1. amorphous Al2O3 film surface with an areal OH density of 7.2/nm², reaction C4H4N* + H2 → pyrrole + H* at a full inhibitor layer of pyrrole (bound by pyrrole + OH* → C4H4N* + H2O; 2.7 per nm²), simulation cell cross-section 1.11 nm²: r2SCAN+rVV10 (remark: one patch of a glass that a learned potential made; the slab has a lower form) bond distance of the new H-Al bond in the final state 1.71 Å